DFT results

Crystal	Space group	Case	Functional	Remark	Result
elementary step *H2O + *O → 2 *OH over Ru(10-11)	-	-	RPBE//rev-vdW-DF2	-	activation energy E_a (reference: reactants adsorbed separately) 0.53 eV
(Dy, H) co-doped anatase TiO2 (1 Dy_Ti + 1 H_i in 8 f.u.)	-	space group P1, fully optimized lattice, most stable atomic arrangement found, axes referred to ideal anatase with a ≤ b	PBEsol	the same calculation in r2SCAN+rVV10 missed its lab check; the cell is polar, so this may be a frozen ferroelectric's response	frequency of the soft mode polarized along a 254 cm⁻¹; frequency of the soft mode polarized along b 54 cm⁻¹; soft phonon frequency for polarization along c 340 cm⁻¹; fraction of the a-axis ionic permittivity due to the soft mode 0.20; fraction of the b-axis ionic permittivity due to the soft mode 0.28; ratio of the soft-mode dielectric strength to the ionic permittivity along c 0.41
W(110)-supported Pt3 cluster	-	lowest-lying isomer found, unreacted with the support	r2SCAN+rVV10	this method missed its lab check	energy released per atom when isolated adatoms aggregate into the cluster (positive if exothermic) 0.11 eV; energy required to detach a single atom from the cluster onto the bare surface as an isolated adatom 0.25 eV; energy per atom relative to the bulk metal -0.88 eV; E_b = (E_slab + n E_atom − E_cluster/slab)/n 6.99 eV
amorphous InGaZnO4 surface with an OH density of 6.9 nm⁻²	-	reaction O-H* + O-Si(SiCl3)Cl2* → (O)2Si(SiCl3)Cl* + HCl (later ligand exchange; following O-H* + Si2Cl6 → O-Si(SiCl3)Cl2* + HCl; the grafted Si is bonded to one O of the surface; SiCl3 = trichlorosilyl), 1.16 nm² supercell	transition-state theory on HSE06-D3(BJ)//r2SCAN+rVV10	r2SCAN+rVV10 missed its lab check on barriers; may be largely strain; one patch of a glass that a learned potential made	log10 of the rate coefficient for crossing the barrier, in s⁻¹, at 100 °C 7.7; log10 of the rate coefficient for crossing the barrier, in s⁻¹, at 200 °C 8.7; log10 of the rate coefficient for crossing the barrier, in s⁻¹, at 300 °C 9.4; log10 of the rate coefficient for crossing the barrier, in s⁻¹, at 400 °C 9.9
reaction of Si(OH)3–NHBH2 (model compound for SiBN) with HF and the H3O⁺ ion that cleaves the Si–N linkage in water	-	3 extra explicit H2O, [preassociated etchant] = 1 M, associative mechanism	ωB97M-V/SMD//B3LYP-D4	this method missed its lab check; the change with temperature is unreliable; ωB97M-V's Si-N barriers are far below those from measured etch rates	maximum Gibbs energy rise from the reactants or any minimum to a later transition state at 80 °C 72.8 kJ/mol; log10(k_Eyring/s⁻¹) per bond at 80 °C with 1 mol/L pre-associated etchant 2.1
α-cristobalite SiO2(101) slab bearing 4.9 single silanols (≡Si-OH) per square nanometer of surface	-	band of the rock of CH2 bonded to two C (mixed with the rock of CH3 bonded to C; one mode per cell) at the reacting site after the step O-H* + Ru(EtCp)(dmpd) → O-Ru(EtCp)* + Hdmpd (dmpd = 2,4-dimethylpentadienyl), 1.6 nm² surface cell	rev-vdW-DF2	such values missed their lab check in r2SCAN+rVV10; the product may have lower forms	harmonic vibrational frequency 768 cm⁻¹
gas-phase ion-pair formation e⁻ + Si(SiMe3)F2 → Si(SiMe3)F⁺ + F⁻ + e⁻	-	-	CCSD(T)//ωB97X-D3(BJ)	not checked against measurements	0 K thermochemical threshold energy 9.61 eV
bare Cu(111)	-	reaction HfCp(NMe2)3 → Hf(C5H5)(NMe2)2* + NMe2* (HfCp(NMe2)3 = (cyclopentadienyl)tris(dimethylamido)hafnium) at a full inhibitor layer of 1-hexyne (bound by BuCCH → C6H9* + ½ H2; 6.1 per nm²), 1.48 nm² cell, gas at 10 Pa	transition-state theory on optB88-vdW//r2SCAN+rVV10	not checked against measurements; a surface atom is drawn up, over an unknown barrier; from a constrained structure, not a true saddle; its electronic state is in doubt; the final products' energy is unknown; with estimated vibrations	log₁₀ of the net reaction rate per surface site (s⁻¹) at 150 °C, side reactions ignored -47.1; log₁₀ of the net reaction rate per surface site (s⁻¹) at 250 °C, side reactions ignored -39.1; log₁₀ of the net reaction rate per surface site (s⁻¹) at 350 °C, side reactions ignored -33.7
O3 precursor or reactant on an unpassivated β-Mo2N(001) surface	-	molecular adsorption, coverage 0.69 nm⁻²	rev-vdW-DF2	the surface is metastable, as it has a lower form; at best metastable, as a reacted form is lower in r2SCAN+rVV10	shortest O_ads–Mo_surf bond distance 2.13 Å
amorphous In-Zn oxide (In:Zn = 1:1)	-	Zn atom (bonded to 4 O; 2.92 Å from the defect) at interstitial H (charge -1; as H on metal; nearest metals In at 1.8 Å, Zn at 2.3 Å, Zn at 2.7 Å, Zn at 2.9 Å and Zn at 3.0 Å)	r²SCAN	such values missed their lab check; a learned potential made the glass; usually not the lowest form at this charge; includes a lasting rearrangement of the glass	⁶⁷Zn quadrupole coupling C_Q (eQV_zz/h) 25.5 MHz; η (EFG) 0.69
the aqueous half-reaction [MoO3F(OH)]²⁻ + H2O + H⁺ + e⁻ ⇌ [MoOF(OH)4]²⁻	-	-	ωB97M-V/SMD//B3LYP-D4 with no outer waters	this method missed its lab check; the method's mean absolute error on like measurements is 0.49 V	E° vs SHE -0.15 V
molybdenum incorporated at one Si lattice site 2.5 Å beneath the Si-terminated (112) surface of MoSi2 (tetragonal)	-	-	rev-vdW-DF2	this method missed its lab check on pure metals	ΔE_sub (Mo from Mo(s), Si to Si(s)) 1.89 eV; seg. energy (ref. like site at depth 4.4 Å, negative favors this site) -0.34 eV
amorphous In-Ga-Zn oxide (In:Ga:Zn = 4:2:3)	-	O atom (neighbours Ga at 1.89 Å (which has 4 O), Ga at 2.11 Å (5 O), In at 2.16 Å (5 O), Zn at 2.17 Å (4 O); 1.68 Å from the defect) at an O vacancy (charge +2; the missing O was bonded to 1 In, 1 Ga and 1 Zn; nearest metals Zn at 2.0 Å, Ga at 2.5 Å, In at 2.5 Å, Zn at 3.2 Å and Ga at 3.6 Å), 1 eV broadening, energy scale calibrated to ZnO's measured peak	LAK with a full core hole on r2SCAN geometries	not checked against measurements; a learned potential made the glass	oxygen K-edge photoabsorption cross section at peak 1 of 2 1.52 Mb; X-ray absorption cross-section σ at the 2nd of 2 O K-edge peaks 0.78 Mb
Σ13 (320)[001] symmetric tilt grain boundary in rock-salt MgO	-	-	r²SCAN	-	nearest-neighbor Mg-Mg distance 2.75 Å; d_min(Mg-O) 1.93 Å; nearest-neighbor O-O distance 2.77 Å
tetragonal TaAs (tantalum arsenide)	I4_1md, #109	free-standing 1.72 nm thick (100) film, 10 ML thick	PBEsol + non-self-consistent spin-orbit coupling on rescaled r2SCAN geometries	-	Fermi-level DOS per atom 0.312 states/(eV atom)
amorphous In-Ga-Zn-O (In:Ga:Zn = 4:1:1)	-	In atom (bonded to 5 O; 3.47 Å from the defect) at interstitial H (charge +1; as a hydroxyl; nearest metals Ga at 2.4 Å, In at 2.6 Å, In at 2.6 Å, In at 2.9 Å and Ga at 3.2 Å)	r²SCAN	such values missed their lab check, which had only other elements; a learned potential made the glass	¹¹⁵In NMR quadrupolar coupling parameter C_Q 53 MHz; η (EFG) 0.22
free-standing (110) slab of tetragonal (P42/nmc) HfO2 with 6 cation layers	-	clean surfaces, biaxial strain ε = -3%, indices of the 3.6 × 3.6 × 5.2 Å bulk cell	HSE06 on r2SCAN+rVV10 geometries	not checked against measurements; it may have no barrier to the lower form; only metastable; the k-mesh can miss a band edge	electron affinity from the bulk CBM, averaged over both surfaces 3.17 eV
(110)-oriented rutile TiO2 with a bare surface	-	etch step *Ti + *OH + HBr(g) → *Ti-Br + H2O(g) (HBr turning OH into H2O; once the site has reacted with 1 HBr), 1.15 nm² supercell	rev-vdW-DF2//r2SCAN+rVV10	not checked against measurements; a better way to the gas may need less; no saddle was found; sensitive to the slab's thickness	overall energy barrier, desorption included (largest energy rise from any state to any later state) 1.67 eV
amorphous ternary oxide containing indium and zinc in a mole ratio of 1 to 3	-	54 Zn atoms, defect-free, melt-quenched sample 1	LAK on r2SCAN geometries	such values missed their lab check; a learned potential made the glass	average magnitude of the ⁶⁷Zn quadrupole coupling constant C_Q over all Zn atoms 21.2 MHz; mean absolute ⁶⁷Zn quadrupolar coupling constant C_Q over the 48 sites coordinated by 4 O atoms 21.3 MHz; mean absolute ⁶⁷Zn quadrupolar coupling constant C_Q over the 5 sites coordinated by 5 O atoms 13.7 MHz
cubic ZrN (zirconium nitride)	Fm-3m, #225	vacancy-mediated Si diffusion, replacing nitrogen, paired with a vacancy on the N sublattice, rich limits from elemental solids or vacancy formation energy falling to zero, secondary compounds ignored	PBEsol on r2SCAN geometries	the same calculation in r2SCAN missed its lab check; diffusion in real samples may be far faster	activation energy for diffusion including vacancy formation in the zirconium-rich limit 3.27 eV; activation energy for diffusion including vacancy formation in the nitrogen-rich limit 6.25 eV
gas-phase dissociative electron attachment e⁻ + SnCl2(NMe3) → SnCl(NMe3)⁻ (as loosely held pieces) + Cl	-	-	PBE0-D3(BJ)//ωB97X-D3(BJ)	not checked against measurements	0 K thermochemical threshold energy 3.46 eV
isolated system of one neutral sodium atom and one neutral indium atom	-	zero of energy at infinitely separated atoms, lowest electronic state obtained	scalar-relativistic MP2	not checked against measurements	interaction energy at a separation of 1.8 Å 4.475 eV; interaction energy at a separation of 2 Å 2.229 eV; interaction energy at a separation of 2.2 Å 0.930 eV; interaction energy at a separation of 2.4 Å 0.205 eV; interaction energy at a separation of 2.6 Å -0.180 eV
reaction Al(CH3)2Cl* + TaCl5* → Al(CH3)2Cl2* + TaCl4* on the Al-terminated Al3Ta(110) surface	-	-	optB88-vdW//rev-vdW-DF2	this method puts whole depositions too far uphill; the program warned about an electronic state	energy change of the surface reaction, each species adsorbed on its own -0.86 eV
α-Al2O3	R-3c	N on O's site next to interstitial H, in its lowest form at each charge	HSEsol	not checked against measurements	ΔV_rel (q = +1, E_F = E_V) 4.5 Å^3; V_rel (q = +1, E_F = CBM) 12.5 Å^3
Ta	Im-3m	free-standing 0.79 nm diameter [100] nanowire, 9 atoms per repeat	r²SCAN	not checked against measurements; magnetic here, unlike the bulk, perhaps spuriously	energy ΔE above the bulk crystalline phase (T = 0 K) 1.566 eV/atom; excess energy per unit nominal surface area at 0 K 2.74 J/m2
an adlayer of atomic Ni on Ni/Si-terminated NiSi(111)	-	1.16 nm² cell	rev-vdW-DF2	the surface itself rearranges; lies above a mixture of thinner and denser layers in rev-vdW-DF2; may be far too high, as forms that rebuild the surface were set aside	work function at a coverage of 13.0 per nm² 5.01 eV; mean Bader partial charge summed over each adsorbate, at 13.0 adsorbates per square nanometer -0.28 e
P2* dissociation into 2 P* on the Si-terminated PtSi(011) surface (lattice parameters b < a < c)	-	-	optB88-vdW//rev-vdW-DF2	not checked against measurements	energy change of the surface reaction, each species adsorbed on its own 0.58 eV
wurtzite gallium nitride	P6_3mc, #186	F substituting for N complexed with As substituting for N (F_{N}–As_{N}), charge 0, atom: Ga with 2 N at 1.98 to 1.99 Å, 1 As at 2.33 Å, 1 Ga at 2.48 Å and 1 F at 2.57 Å, 2.3 Å from the defect	PBEsol ΔSCF on r2SCAN geometries	such values missed their lab check, which had only other elements	Ga 2p core-level shift relative to the perfect crystal -0.60 eV
gaseous TeMeCl⁻	-	doublet, anion of: chloro(methyl)tellurium	ωB97X-D3(BJ)	-	zero-point vibrational energy 1.006 eV; ω_min (harmonic) 82 cm⁻¹; highest harmonic frequency ω_max 3189 cm⁻¹
tetragonal CaPtAs	I4_1md, #109	r2SCAN-optimized geometry	r2SCAN + Boltzmann transport with a constant mean free path	this method missed its lab check; so anisotropic that a polycrystal's value can lie far from the mean	single-band carrier concentration at 295 K from the absolute value of the mean R_H 1.77 ×10²² cm⁻³; 295 K Hall mobility per nm of MFP 1.46 cm²/Vs
Ir(111) with one fcc-bound O atom per four top-layer Ir atoms (2×2 periodicity)	-	reacted GaMe3 (split into CH3Ga (on Ir) and 2 × CH3 (on Ir)), surface concentration Γ = 0.98 nm⁻²	r2SCAN on r2SCAN+rVV10 geometries	other products may be lower	adsorbate-modified work function 4.92 eV
reaction Al(Me-amd)* → Al* + Me-amd* on Al/Sc-terminated Al3Sc(111)	-	Me-amd: N,N'-dimethylacetamidinate	harmonic transition-state theory on r2SCAN+rVV10//rev-vdW-DF2	the same calculation in rev-vdW-DF2 missed its lab check on barriers	base-10 logarithm of the forward reaction rate constant in s⁻¹ at 200 °C 5.1; base-10 logarithm of the forward reaction rate constant in s⁻¹ at 300 °C 6.4; base-10 logarithm of the forward reaction rate constant in s⁻¹ at 400 °C 7.4; lg(k_rev/s⁻¹) at 300 °C, site-normalised, unit coverages 6.3